Calculated properties

## gas-phase reaction Si(OMe)4 + HF → SiF(OMe)3 + MeOH
transition-state theory on CCSD(T)//PBE0-D3(BJ) results
remark: not checked against measurements; the barrier from the reactants' complex may be much higher
log10 of the effective first-order rate constant in s⁻¹ for 100 Pa of coreactant at 200 °C: -4.5
log10 of the effective first-order rate constant in s⁻¹ for 100 Pa of coreactant at 300 °C: -3.2
log10 of the effective first-order rate constant in s⁻¹ for 100 Pa of coreactant at 400 °C: -2.3

## the gas-phase reaction NiCp2 + H2O → NiCp(OH) + CpH
transition-state theory on r2SCAN-D4//PBE0-D3(BJ) results
remark: not checked against measurements; the saddle lies below the separated products; the barrier from the reactants' complex may be much higher
log10 of the effective first-order rate constant in s⁻¹ for 100 Pa of coreactant at 200 °C: -6.7
log10 of the effective first-order rate constant in s⁻¹ for 100 Pa of coreactant at 300 °C: -5.0
log10 of the effective first-order rate constant in s⁻¹ for 100 Pa of coreactant at 400 °C: -3.7

## gas-phase reaction WBr5 + SiH4 → WHBr4 + SiH3Br
transition-state theory on ωB97M-V//PBE0-D3(BJ) results
remark: not checked against measurements; spin-orbit coupling is treated only roughly
log10 of the effective first-order rate constant in s⁻¹ for 100 Pa of coreactant at 200 °C: -3.5
log10 of the effective first-order rate constant in s⁻¹ for 100 Pa of coreactant at 300 °C: -2.4
log10 of the effective first-order rate constant in s⁻¹ for 100 Pa of coreactant at 400 °C: -1.7

## gas-phase reaction PH3 + NH3 → PH2(NH2) + H2
transition-state theory on ωB97M(2)//PBE0-D3(BJ) results
remark: not checked against measurements; the barrier from the reactants' complex may be much higher
log10 of the effective first-order rate constant in s⁻¹ for 100 Pa of coreactant at 200 °C: -26.5
log10 of the effective first-order rate constant in s⁻¹ for 100 Pa of coreactant at 300 °C: -21.3
log10 of the effective first-order rate constant in s⁻¹ for 100 Pa of coreactant at 400 °C: -17.6

## gas-phase reaction SiMe(NMe2)3 + NH3 → Si(NH2)(NMe2)3 + CH4
transition-state theory on ωB97M-V//PBE0-D3(BJ) results
remark: not checked against measurements; the barrier from the reactants' complex may be much higher
log10 of the effective first-order rate constant in s⁻¹ for 100 Pa of coreactant at 200 °C: -23.6
log10 of the effective first-order rate constant in s⁻¹ for 100 Pa of coreactant at 300 °C: -19.1
log10 of the effective first-order rate constant in s⁻¹ for 100 Pa of coreactant at 400 °C: -15.9

## the gas-phase reaction Si2Cl6 + NH3 → Si(SiCl3)Cl2(NH2) + HCl
transition-state theory on ωB97M(2)//PBE0-D3(BJ) results
remark: not checked against measurements; the barrier from the reactants' complex may be much higher
log10 of the effective first-order rate constant in s⁻¹ for 100 Pa of coreactant at 200 °C: -2.6
log10 of the effective first-order rate constant in s⁻¹ for 100 Pa of coreactant at 300 °C: -1.7
log10 of the effective first-order rate constant in s⁻¹ for 100 Pa of coreactant at 400 °C: -1.0

## gas-phase reaction W(NMe2)6 + NH3 → W(NH2)(NMe2)5 + HNMe2
transition-state theory on ωB97M-V//PBE0-D3(BJ) results
remark: not checked against measurements; the barrier from the reactants' complex may be much higher
log10 of the effective first-order rate constant in s⁻¹ for 100 Pa of coreactant at 200 °C: -26.3
log10 of the effective first-order rate constant in s⁻¹ for 100 Pa of coreactant at 300 °C: -21.5
log10 of the effective first-order rate constant in s⁻¹ for 100 Pa of coreactant at 400 °C: -18.0

## the gas-phase reaction MoCpEt(CO)3 + H2 → MoCpH(CO)3 + C2H6
transition-state theory on ωB97M-V//PBE0-D3(BJ) results
remark: not checked against measurements; oxidative addition wasn't searched
log10 of the effective first-order rate constant in s⁻¹ for 100 Pa of coreactant at 200 °C: -17.3
log10 of the effective first-order rate constant in s⁻¹ for 100 Pa of coreactant at 300 °C: -13.4
log10 of the effective first-order rate constant in s⁻¹ for 100 Pa of coreactant at 400 °C: -10.8

## gas-phase reaction Rh(acac)3 + H2 → RhH(acac)2 + Hacac, acac: acetylacetonato
transition-state theory on ωB97M(2)//PBE0-D3(BJ) results
remark: not checked against measurements; oxidative addition wasn't searched
log10 of the effective first-order rate constant in s⁻¹ for 100 Pa of coreactant at 200 °C: -13.0
log10 of the effective first-order rate constant in s⁻¹ for 100 Pa of coreactant at 300 °C: -9.8
log10 of the effective first-order rate constant in s⁻¹ for 100 Pa of coreactant at 400 °C: -7.5

## the gas-phase reaction TiCp(OMe)3 + H2 → TiH(OMe)3 + CpH
transition-state theory on PBE0-D3(BJ) results
remark: not checked against measurements
log10 of the effective first-order rate constant in s⁻¹ for 100 Pa of coreactant at 200 °C: -16.0
log10 of the effective first-order rate constant in s⁻¹ for 100 Pa of coreactant at 300 °C: -12.5
log10 of the effective first-order rate constant in s⁻¹ for 100 Pa of coreactant at 400 °C: -10.1

## the gas-phase reaction Rh(EtCp)(CO)2 + H2 → RhH(CO)2 + EtCpH
transition-state theory on r2SCAN-D4//PBE0-D3(BJ) results
remark: not checked against measurements; the saddle lies below the separated products; oxidative addition wasn't searched
log10 of the effective first-order rate constant in s⁻¹ for 100 Pa of coreactant at 200 °C: -11.0
log10 of the effective first-order rate constant in s⁻¹ for 100 Pa of coreactant at 300 °C: -8.4
log10 of the effective first-order rate constant in s⁻¹ for 100 Pa of coreactant at 400 °C: -6.6

## gas-phase reaction Ru(EtCp)(dmpd) + H2 → Ru(dmpd)H + EtCpH, dmpd: 2,4-dimethylpentadienyl
transition-state theory on ωB97M(2)//PBE0-D3(BJ) results
remark: not checked against measurements; the saddle lies below the separated products; far from the other functionals; oxidative addition wasn't searched
log10 of the effective first-order rate constant in s⁻¹ for 100 Pa of coreactant at 200 °C: -25.8
log10 of the effective first-order rate constant in s⁻¹ for 100 Pa of coreactant at 300 °C: -19.4
log10 of the effective first-order rate constant in s⁻¹ for 100 Pa of coreactant at 400 °C: -14.9

## gas-phase reaction TaCl5 + NH3 → TaCl4(NH2) + HCl
transition-state theory on r2SCAN-D4//PBE0-D3(BJ) results
remark: not checked against measurements; the barrier from the reactants' complex may be much higher
log10 of the effective first-order rate constant in s⁻¹ for 100 Pa of coreactant at 200 °C: 0.1
log10 of the effective first-order rate constant in s⁻¹ for 100 Pa of coreactant at 300 °C: 0.6
log10 of the effective first-order rate constant in s⁻¹ for 100 Pa of coreactant at 400 °C: 0.9

## gas-phase reaction WOBr4 + NH3 → WOBr3(NH2) + HBr
transition-state theory on CCSD(T)//ωB97M-V results
remark: not checked against measurements; the barrier from the reactants' complex may be much higher
log10 of the effective first-order rate constant in s⁻¹ for 100 Pa of coreactant at 200 °C: -4.4
log10 of the effective first-order rate constant in s⁻¹ for 100 Pa of coreactant at 300 °C: -3.2
log10 of the effective first-order rate constant in s⁻¹ for 100 Pa of coreactant at 400 °C: -2.3

## the gas-phase reaction Sr(C5Me5)2 + H2O → Sr(C5Me5)(OH) + C5Me5H
transition-state theory on r2SCAN-D4//PBE0-D3(BJ) results
remark: not checked against measurements; the saddle lies below the separated products; the reactants first form a complex; the barrier from the reactants' complex may be much higher
log10 of the effective first-order rate constant in s⁻¹ for 100 Pa of coreactant at 200 °C: 4.2
log10 of the effective first-order rate constant in s⁻¹ for 100 Pa of coreactant at 300 °C: 4.5
log10 of the effective first-order rate constant in s⁻¹ for 100 Pa of coreactant at 400 °C: 4.2

## gas-phase reaction B(NEt2)3 + HF → BF(NEt2)2 + HNEt2
transition-state theory on r2SCAN-D4//PBE0-D3(BJ) results
remark: not checked against measurements; the barrier from the reactants' complex may be much higher
log10 of the effective first-order rate constant in s⁻¹ for 100 Pa of coreactant at 200 °C: -0.7
log10 of the effective first-order rate constant in s⁻¹ for 100 Pa of coreactant at 300 °C: 0.0
log10 of the effective first-order rate constant in s⁻¹ for 100 Pa of coreactant at 400 °C: 0.5

## gas-phase reaction TiI4 + NH3 → TiI3(NH2) + HI
transition-state theory on r2SCAN-D4//PBE0-D3(BJ) results
remark: not checked against measurements; the saddle lies below the separated products; the barrier from the reactants' complex may be much higher
log10 of the effective first-order rate constant in s⁻¹ for 100 Pa of coreactant at 200 °C: -2.1
log10 of the effective first-order rate constant in s⁻¹ for 100 Pa of coreactant at 300 °C: -1.0
log10 of the effective first-order rate constant in s⁻¹ for 100 Pa of coreactant at 400 °C: -0.3

## the gas-phase reaction Ru(EtCp)Me(CO)2 + NH3 → Ru(EtCp)(NH2)(CO)2 + CH4
transition-state theory on CCSD(T)//PBE0-D3(BJ) results
remark: not checked against measurements; the barrier from the reactants' complex may be much higher
log10 of the effective first-order rate constant in s⁻¹ for 100 Pa of coreactant at 200 °C: -24.3
log10 of the effective first-order rate constant in s⁻¹ for 100 Pa of coreactant at 300 °C: -19.6
log10 of the effective first-order rate constant in s⁻¹ for 100 Pa of coreactant at 400 °C: -16.3

## gas-phase reaction ZnH2 + H2O → ZnH(OH) + H2
transition-state theory on r2SCAN-D4//PBE0-D3(BJ) results
remark: not checked against measurements; the barrier from the reactants' complex may be much higher
log10 of the effective first-order rate constant in s⁻¹ for 100 Pa of coreactant at 200 °C: -1.6
log10 of the effective first-order rate constant in s⁻¹ for 100 Pa of coreactant at 300 °C: -0.5
log10 of the effective first-order rate constant in s⁻¹ for 100 Pa of coreactant at 400 °C: 0.2

## gas-phase reaction In(dmap) + H2O → In(OH) + Hdmap, dmap: 1-dimethylamino-2-propoxo
transition-state theory on ωB97M-V//PBE0-D3(BJ) results
remark: not checked against measurements; the saddle lies below the separated products; the reactants first form a complex; the barrier from the reactants' complex may be much higher
log10 of the effective first-order rate constant in s⁻¹ for 100 Pa of coreactant at 200 °C: 4.2
log10 of the effective first-order rate constant in s⁻¹ for 100 Pa of coreactant at 300 °C: 4.8
log10 of the effective first-order rate constant in s⁻¹ for 100 Pa of coreactant at 400 °C: 4.8

## gas-phase reaction Sn(iPr)(NMe2)3 + H2O → Sn(NMe2)3(OH) + C3H8
transition-state theory on PBE0-D3(BJ) results
remark: not checked against measurements; the barrier from the reactants' complex may be much higher
log10 of the effective first-order rate constant in s⁻¹ for 100 Pa of coreactant at 200 °C: -12.4
log10 of the effective first-order rate constant in s⁻¹ for 100 Pa of coreactant at 300 °C: -9.8
log10 of the effective first-order rate constant in s⁻¹ for 100 Pa of coreactant at 400 °C: -7.9

## gas-phase reaction SiH3(NSi2H6) + HF → SiH3F + disilazane, NSi2H6: disilylamido
transition-state theory on r2SCAN-D4//PBE0-D3(BJ) results
remark: not checked against measurements; the barrier from the reactants' complex may be much higher
log10 of the effective first-order rate constant in s⁻¹ for 100 Pa of coreactant at 200 °C: -2.5
log10 of the effective first-order rate constant in s⁻¹ for 100 Pa of coreactant at 300 °C: -1.5
log10 of the effective first-order rate constant in s⁻¹ for 100 Pa of coreactant at 400 °C: -0.9

## the gas-phase reaction PEt3 + HF → PEt2F + C2H6
transition-state theory on r2SCAN-D4//PBE0-D3(BJ) results
remark: not checked against measurements; the barrier from the reactants' complex may be much higher
log10 of the effective first-order rate constant in s⁻¹ for 100 Pa of coreactant at 200 °C: -21.5
log10 of the effective first-order rate constant in s⁻¹ for 100 Pa of coreactant at 300 °C: -17.2
log10 of the effective first-order rate constant in s⁻¹ for 100 Pa of coreactant at 400 °C: -14.2

## gas-phase reaction SiMe2Cl2 + HF → SiMe2FCl + HCl
transition-state theory on r2SCAN-D4//PBE0-D3(BJ) results
remark: not checked against measurements; the barrier from the reactants' complex may be much higher
log10 of the effective first-order rate constant in s⁻¹ for 100 Pa of coreactant at 200 °C: -8.4
log10 of the effective first-order rate constant in s⁻¹ for 100 Pa of coreactant at 300 °C: -6.4
log10 of the effective first-order rate constant in s⁻¹ for 100 Pa of coreactant at 400 °C: -5.1

## gas-phase reaction Zn(NEt2)2 + NH3 → Zn(NH2)(NEt2) + HNEt2
transition-state theory on r2SCAN-D4//PBE0-D3(BJ) results
remark: not checked against measurements; the saddle lies below the separated products; the barrier from the reactants' complex may be much higher
log10 of the effective first-order rate constant in s⁻¹ for 100 Pa of coreactant at 200 °C: 1.9
log10 of the effective first-order rate constant in s⁻¹ for 100 Pa of coreactant at 300 °C: 2.0
log10 of the effective first-order rate constant in s⁻¹ for 100 Pa of coreactant at 400 °C: 2.1

## the gas-phase reaction GaMe2Cl + H2O → GaMeCl(OH) + CH4
transition-state theory on ωB97M-V//PBE0-D3(BJ) results
remark: not checked against measurements; the barrier from the reactants' complex may be much higher
log10 of the effective first-order rate constant in s⁻¹ for 100 Pa of coreactant at 200 °C: -4.5
log10 of the effective first-order rate constant in s⁻¹ for 100 Pa of coreactant at 300 °C: -3.2
log10 of the effective first-order rate constant in s⁻¹ for 100 Pa of coreactant at 400 °C: -2.3

## gas-phase reaction Rh(allyl)(C2H4)2 + NH3 → Rh(NH2)(C2H4)2 + propene
transition-state theory on ωB97M(2)//PBE0-D3(BJ) results
remark: not checked against measurements; the saddle lies below the separated products; the barrier from the reactants' complex may be much higher
log10 of the effective first-order rate constant in s⁻¹ for 100 Pa of coreactant at 200 °C: -8.9
log10 of the effective first-order rate constant in s⁻¹ for 100 Pa of coreactant at 300 °C: -7.0
log10 of the effective first-order rate constant in s⁻¹ for 100 Pa of coreactant at 400 °C: -5.6

## gas-phase reaction Rh(acac)(cod) + H2 → RhH(cod) + Hacac, acac: acetylacetonato, cod: 1,5-cyclooctadiene
transition-state theory on r2SCAN-D4//PBE0-D3(BJ) results
remark: not checked against measurements; the saddle lies below the separated products; oxidative addition wasn't searched
log10 of the effective first-order rate constant in s⁻¹ for 100 Pa of coreactant at 200 °C: -8.8
log10 of the effective first-order rate constant in s⁻¹ for 100 Pa of coreactant at 300 °C: -5.3
log10 of the effective first-order rate constant in s⁻¹ for 100 Pa of coreactant at 400 °C: -3.8

## gas-phase reaction MnCp2 + HF → MnCpF + CpH
transition-state theory on CCSD(T)//PBE0-D3(BJ) results
remark: not checked against measurements; a ground state's spin is unsure; the reactants first form a complex; the barrier from the reactants' complex may be much higher
log10 of the effective first-order rate constant in s⁻¹ for 100 Pa of coreactant at 200 °C: 1.5
log10 of the effective first-order rate constant in s⁻¹ for 100 Pa of coreactant at 300 °C: 1.7
log10 of the effective first-order rate constant in s⁻¹ for 100 Pa of coreactant at 400 °C: 1.8

## the gas-phase reaction SiH3(NsBu2) + HF → SiH2F(NsBu2) + H2
transition-state theory on r2SCAN-D4//PBE0-D3(BJ) results
remark: not checked against measurements; the barrier from the reactants' complex may be much higher
log10 of the effective first-order rate constant in s⁻¹ for 100 Pa of coreactant at 200 °C: -7.9
log10 of the effective first-order rate constant in s⁻¹ for 100 Pa of coreactant at 300 °C: -6.1
log10 of the effective first-order rate constant in s⁻¹ for 100 Pa of coreactant at 400 °C: -4.9

## gas-phase reaction Hf(MeCp)2Me(OMe) + HF → Hf(MeCp)2F(OMe) + CH4
transition-state theory on r2SCAN-D4//PBE0-D3(BJ) results
remark: not checked against measurements; the barrier from the reactants' complex may be much higher
log10 of the effective first-order rate constant in s⁻¹ for 100 Pa of coreactant at 200 °C: 2.6
log10 of the effective first-order rate constant in s⁻¹ for 100 Pa of coreactant at 300 °C: 2.6
log10 of the effective first-order rate constant in s⁻¹ for 100 Pa of coreactant at 400 °C: 2.5

## the gas-phase reaction SiH3(NiPr2) + HF → SiH3F + HNiPr2
transition-state theory on PBE0-D3(BJ) results
remark: not checked against measurements; the barrier from the reactants' complex may be much higher
log10 of the effective first-order rate constant in s⁻¹ for 100 Pa of coreactant at 200 °C: 1.1
log10 of the effective first-order rate constant in s⁻¹ for 100 Pa of coreactant at 300 °C: 1.2
log10 of the effective first-order rate constant in s⁻¹ for 100 Pa of coreactant at 400 °C: 1.3